{"compound": "α-PbO2-type tin dioxide (023) surface", "system": "terminated by Sn0.25O0.5 (out of SnO2) over Sn0.75O1.5 (out of SnO2) and SnO2, from the bulk band edges", "method": "DFT-HSE06", "IP [eV]": 8.45, "expt.": "SnO2 (P42/mnm): ionisation energy = 7.9 eV (valence band maximum relative to vacuum)"}
{"compound": "Ba4ZrN4", "space_group": "P-1", "system": "(011) surface, ending in Ba over Ba and N, from the bulk band edges", "method": "DFT-r2SCAN", "remark": "The ionisation energy lies outside the usual range, so it may be wrong", "IP [eV]": 1.69}